Ir (100) contact to 1L α-In$_{2}$Se$_{3}$ (octahedral In down) by r2SCAN+rVV10 (remark: the sheet didn't stay whole) → unrelaxed work of separation 2.25 J/m², spacing 2.21 Å, work function of the contact 5.74 eV, change of vacuum level on adding the sheet -1.67 eV
CuGaS$_{2}$ (101) (I$\bar{4}$2d) with a Ge$_{2}$ON$_{2}$ (100) (Cmc2$_{1}$) overlayer by r2SCAN+rVV10 → work of separation 1.71 J/m², shortest distance across 1.81 Å, interface dipole 2.26 eV
P63/mmc Sm(0001) on R3m MoS2(0001) by r2SCAN+rVV10 with HSE06 band edges (remark: this method failed a lab check: a barrier's change between two metals on one substrate; 4f levels left out) → electron barrier 0.498 eV, hole barrier 0.913 eV
Fe$_{3}$Al$_{2}$Si$_{4}$ (010) (Cmcm)/SrV$_{2}$O$_{6}$ (001) (Pnma) Schottky contact by r2SCAN+rVV10 with HSE06 band edges (remark: this method failed a lab check: a barrier's change between two metals on one substrate) → electron barrier 0.556 eV, hole barrier 3.65 eV
Si (110)/CoSi interface by r2SCAN with HSE06 band edges → electron barrier 0.594 eV, hole barrier 0.525 eV [measured: CoSi on Si: Schottky barrier for electrons = 0.68 eV (n-type, highest reported value), Schottky barrier for holes = 0.38 eV (p-type)]
ZnSiN$_{2}$ (010) (Pna2$_{1}$) with a Rh (110) (Fm$\bar{3}$m) overlayer by r2SCAN+rVV10 → shortest distance across 2.02 Å, interface dipole -0.415 eV
MgI$_{2}$/In2Se3-tet van der Waals heterostructure by r2SCAN+rVV10 with HSE06 band edges (remark: this method failed a lab check: barrier for holes) → hole barrier from the lower sheet into the upper 1.27 eV
tetragonal Zn$_{4}$SeS$_{3}$ (space group No. 121) by derived from HSE06 and from an estimate of the branch point (r2SCAN) → shifted height of the branch point above the conduction-band bottom -1.290 eV
monoclinic CuGe$_{2}$As$_{3}$ (space group No. 9) by r2SCAN+rVV10 → work of adhesion to Zn(0001) by r2SCAN+rVV10 1.31 J/m², wetting ratio with Zn(0001) by r2SCAN+rVV10 1.10
Ni3FeS4 (space group P-43m) by DFT-r2SCAN → density 4.39 g/cm³, energy above competing phases 43 meV/atom, cohesive energy 4.26 eV/atom, states at Fermi level 0.50 per eV per atom
Si$_{2}$CN$_{4}$ (100) (Aea2) with a RuGa$_{2}$ (111) (Fddd) overlayer by r2SCAN+rVV10 → work of separation 1.45 J/m², shortest distance across 1.84 Å, interface dipole -1.11 eV
cubic TiTa$_{3}$C$_{4}$ (space group No. 221) by DFT-r2SCAN → shear modulus 233 GPa, Young's modulus 564 GPa
tetragonal Nb$_{5}$Sb$_{4}$ (space group No. 87) by DFT-r2SCAN → work of adhesion to MgO(001) by r2SCAN 0.17 J/m², energy of the interface with MgO(001) by r2SCAN 1.66 J/m², wetting ratio with MgO(001) by r2SCAN 0.11
MoSi$_{2}$ (110) contact to 1L GaSe by r2SCAN+rVV10 → unrelaxed work of separation 0.563 J/m², spacing 2.94 Å, work function of the contact 4.18 eV, change of vacuum level on adding the sheet -0.239 eV
Fd-3m Lu2Ti2O7(100) on Fm-3m BaTe(100) by r2SCAN+rVV10 → work of separation 0.814 J/m², shortest distance across 2.41 Å, interface dipole 0.0767 eV
R3m BaTiO3(11-20) on I4/m Ba2CaWO6(112) by r2SCAN+rVV10 → work of separation 2.57 J/m², shortest distance across 1.88 Å, interface dipole 0.486 eV